## a-SiO₂ with 1.4 free OH/nm², recoil ejection of Si(OH) from the surface, kick along the outward normal to the group Si(OH) as a whole, which has 3 Si-O bonds to the surface and whose Si lies 1.05 Å below the highest atom, 1.45 nm² cell at 0 K
r2SCAN+rVV10 on r2SCAN geometries results
remark: not checked against measurements; a learned potential made the glass
energy to remove a neutral Si(OH) fragment to infinity without any relaxation: 15.24 eV

## fluorinated anatase TiO2(001), with 4.7 terminal F per nm², recoil ejection of Ti from the surface, kick along the outward normal to the Ti atom, which has 5 Ti-O bonds to the surface and lies 1.67 Å below the highest atom, 1.28 nm² cell at 0 K
RPBE on r2SCAN geometries results
remark: not checked against measurements; the free atom's calculated spin isn't the real one's
vertical dissociation energy for removing a neutral titanium atom at fixed geometry: 20.31 eV

## bare MgO(100) modified by 2:1 Cl-for-O replacement (0.7/nm²), recoil ejection of Cl from the surface, kick along the outward normal to the Cl atom, which has 2 Cl-Mg bonds to the surface and is outermost, 1.41 nm² cell at 0 K
RPBE on r2SCAN geometries results
remark: not checked against measurements
vertical dissociation energy for removing a neutral chlorine atom at fixed geometry: 4.93 eV

## bare Si(111), with adatoms and rest atoms (2×2), recoil ejection of Si from the surface, kick along the outward normal to the Si atom, which has 4 Si-Si bonds to the surface and is outermost, 1.54 nm² cell at 0 K
r²SCAN results
remark: this method missed its lab check on differences between elements' cohesive energies
vertical dissociation energy for removing a neutral silicon atom at fixed geometry: 6.00 eV

## (100) germanium substrate, originally bare with buckled dimers in a p(2×2) pattern, that has taken up 1.6 × 10¹⁴ F atoms cm⁻², recoil ejection of F from the surface, kick along the outward normal to the F atom, which has 1 F-Ge bond to the surface and is outermost, 1.28 nm² cell at 0 K
RPBE on r2SCAN geometries results
remark: the same calculation in r2SCAN missed its lab check on differences between elements' cohesive energies
vertical dissociation energy for removing a neutral fluorine atom at fixed geometry: 4.60 eV

## (110)-oriented GaAs with 1.5 × 10¹⁴ chlorine atoms/cm² added to its bare surface, recoil ejection of GaCl from the surface, kick along the outward normal to the group GaCl as a whole, which has 3 Ga-As bonds to the surface and whose Ga lies 1.79 Å below the highest atom, 1.35 nm² cell at 0 K
r2SCAN+rVV10 on r2SCAN geometries results
remark: not checked against measurements
energy to remove a neutral GaCl fragment to infinity without any relaxation: 3.85 eV

## initially bare Mo(100), then modified (added Cl: 10.1 per nm²), recoil ejection of Cl from the surface, kick along the outward normal to the Cl atom, which has 2 Cl-Mo bonds to the surface and is outermost, 0.79 nm² cell at 0 K
RPBE on r2SCAN geometries results
remark: the same calculation in r2SCAN missed its lab check on differences between elements' cohesive energies
vertical dissociation energy for removing a neutral chlorine atom at fixed geometry: 3.21 eV

## rearranged form of bare monoclinic HfO2(001), then modified (added HCl: 11.4 per nm²), recoil ejection of H2O from the surface, kick along the outward normal to the group H2O as a whole, which has 1 O-Hf bond to the surface and whose O lies 2.31 Å below the highest atom, 1.06 nm² cell at 0 K
RPBE on r2SCAN geometries results
remark: not checked against measurements
energy to remove a neutral H₂O fragment to infinity without any relaxation: 1.13 eV

## initially adsorbate-free Cu(111) slab with S added at an areal density of 1.5 nm⁻², recoil ejection of CuS from the surface, kick along the outward normal to the group CuS as a whole with ligands that it shared with its neighbours, which has 9 Cu-Cu and 2 S-Cu bonds to the surface and whose Cu lies 1.60 Å below the highest atom, 0.66 nm² cell at 0 K
r2SCAN+rVV10 on r2SCAN geometries results
remark: the same calculation in r2SCAN missed its lab check on differences between elements' cohesive energies
energy to remove a neutral CuS fragment to infinity without any relaxation: 6.64 eV

## hydrogen-terminated Si₀.₅Ge₀.₅ (100)-(2×1) with singly capped dimer atoms, modified by adding 4.9 × 10¹⁴ cm⁻² of HCl, recoil ejection of H from the surface, kick along the outward normal to the H atom, which has 1 H-Ge bond to the surface and lies 1.98 Å below the highest atom, 1.22 nm² cell at 0 K
r²SCAN results
remark: not checked against measurements
vertical dissociation energy for removing a neutral hydrogen atom at fixed geometry: 3.25 eV

## (100)-oriented TiN with 8.4 × 10¹⁴ oxygen atoms/cm² added to its bare surface, recoil ejection of Ti from the surface, kick along the outward normal to the Ti atom, which has 1 Ti-N and 4 Ti-O bonds to the surface and lies 0.25 Å below the highest atom, 0.71 nm² cell at 0 K
RPBE on r2SCAN geometries results
remark: not checked against measurements; the free atom's calculated spin isn't the real one's
vertical dissociation energy for removing a neutral titanium atom at fixed geometry: 16.86 eV

## MoS₂ monolayer with S partially exchanged for Cl (2.9 × 10¹⁴ cm⁻²), recoil ejection of MoCl from the surface, kick along the outward normal to the group MoCl as a whole with ligands that it shared with its neighbours, which has 4 Mo-S, 1 Mo-Cl and 2 Cl-Mo bonds to the surface and whose Mo lies 1.90 Å below the highest atom, 1.40 nm² cell at 0 K
PBEsol on r2SCAN geometries results
remark: not checked against measurements
energy to remove a neutral MoCl fragment to infinity without any relaxation: 10.62 eV

## reconstructed a-InGaZnO₄ surface with OH, where Cl has displaced OH at 5.2 per square nanometre, recoil ejection of GaCl from the surface, kick along the outward normal to the group GaCl as a whole with ligands that it shared with its neighbours, which has 3 Ga-O and 1 Cl-In bonds to the surface and whose Ga lies 3.27 Å below the highest atom, 1.16 nm² cell at 0 K
r2SCAN+rVV10 on r2SCAN geometries results
remark: not checked against measurements; a learned potential made the glass
energy to remove a neutral GaCl fragment to infinity without any relaxation: 9.02 eV

## α-phase Al₂O₃(0001), bare before modification, O replaced by 2 Cl, 5.1 per nm², recoil ejection of AlCl2 from the surface, kick along the outward normal to the group AlCl2 as a whole, which has 2 Al-Cl bonds to the surface and whose Al lies 1.59 Å below the highest atom, 1.37 nm² cell at 0 K
PBEsol on r2SCAN geometries results
remark: not checked against measurements
energy to remove a neutral AlCl₂ fragment to infinity without any relaxation: 5.22 eV

## 4H-SiC(0001), with one H on each top Si atom, recoil ejection of SiH from the surface, kick 50° from the outward normal at a random open azimuth to the group SiH as a whole, which has 3 Si-C bonds to the surface and whose Si lies 1.49 Å below the highest atom, 0.98 nm² cell at 0 K
r²SCAN results
remark: not checked against measurements
energy to remove a neutral SiH fragment to infinity without any relaxation: 10.27 eV

## initially adsorbate-free Ru(0001) slab with O added at an areal density of 5.3 nm⁻², recoil ejection of Ru from the surface, kick along the outward normal to the Ru atom, which has 9 Ru-Ru and 2 Ru-O bonds to the surface and lies 1.21 Å below the highest atom, 0.76 nm² cell at 0 K
PBEsol on r2SCAN geometries results
remark: the same calculation in r2SCAN missed its lab check on differences between elements' cohesive energies
vertical dissociation energy for removing a neutral ruthenium atom at fixed geometry: 10.41 eV